First-principles data

Compound  Symmetry  Case  Theory  Average displacement of first-nearest-neighbor atoms away from the defect site [Å]  Maximum host-atom displacement Δr_max [Å]
trigonal Sn7Ge7Si2  #156  neutral Ge vacancy (site 7 of 7), periodic cell with 48 atoms  r²SCAN  -0.449  0.622